Calculated properties

## isolated Co adatom on one pseudomorphic Co layer grown on Ru(0001)
r2SCAN+rVV10 results
remark: not checked against measurements; the search for paths was incomplete; it's partly embedded in the top layer; the program warned about an electronic state; the added element's arrangement is assumed
exchange-mechanism migration barrier of the adatom at the surface: 0.667 eV

## lone cobalt adatom on a pseudomorphic Ru monolayer film on Ta(110)
r2SCAN+rVV10 results
remark: not checked against measurements; it's partly embedded in the top layer; functionals disagree on its spin; the slab's magnetism may be an artefact; the clean slab's structure differs between functionals; the added element's arrangement is assumed
exchange-mechanism migration barrier of the adatom at the surface: 0.582 eV